First-principles data

Mg₂InVO₆ [R3] by r²SCAN → field gradient Vzz (In) 12.8 ×10²¹ V/m², field gradient's asymmetry (In) 0.00, quadrupole coupling size (In) 239 MHz, highest NQR line (In) 39.8 MHz, field gradient Vzz (V) 2.34 ×10²¹ V/m², field gradient's asymmetry (V) 0.00
LaRu2GeN [Cmcm] by r²SCAN → field gradient Vzz (N) -1.81 ×10²¹ V/m², field gradient's asymmetry (N) 0.55, quadrupole coupling size (N) 0.893 MHz, highest NQR line (N) 0.793 MHz